Calculated properties

rock-salt magnesium sulfide in Fm-3m, (001) surface plane, 15.7 Å thick film by DFT-PBE -> valence band maximum below the vacuum level 5.50 eV
hafnium titanate in I-4m2, (100) surface plane, 3.9 Å thick film by DFT-PBEsol -> valence band maximum below the vacuum level 7.23 eV
SnSb2Te4 in R-3m, sheet, 2-layer by LAK -> valence band maximum below the vacuum level 4.49 eV
Bi2S3, sheet by DFT-HSE06 -> valence band maximum below the vacuum level 6.84 eV
In5P2As3 in R3m, (11-20) surface plane, 4.3 Å thick film by rev-vdW-DF2 -> valence band maximum below the vacuum level 5.37 eV
wurtzite InAs in P63mc, (10-10) surface, 3.8 Å film by DFT-PBE -> valence band maximum below the vacuum level 5.06 eV; vs measured: InAs (F-43m): ionisation energy 5.3 eV (photoemission threshold)
bismuth selenoiodide in Pnma, (010) surface plane, 8.4 Å thick film by DFT-PBE -> valence band maximum below the vacuum level 5.75 eV; vs measured: BiSeI (Pnma): ionisation energy 6.3 eV (approximate, BiOI contamination on sample surface)
In3P2Sb in I-4m2, (100) surface, 6.5 Å film by DFT-PBEsol -> valence band maximum below the vacuum level 4.69 eV
vacancy-ordered double perovskite cesium hexachloroplumbate(IV), (111) surface plane, 12.5 Å thick film by HSE06@PBE -> valence band maximum below the vacuum level 8.00 eV
skippenite (Bi2Se2Te), sheet, number of layers: 1 by PBE+D3(BJ) -> valence band maximum below the vacuum level 5.90 eV
bismuth antimonide in R3m, (11-20) surface plane, 11.2 Å thick film by revPBE -> valence band maximum below the vacuum level 4.33 eV
rock-salt barium selenide, (110) surface plane, 18.9 Å thick film by DFT-PBE -> valence band maximum below the vacuum level 3.89 eV; vs measured: BaSe (cubic, Fm-3m): ionisation energy 4.7 eV (298 K, photoelectric threshold)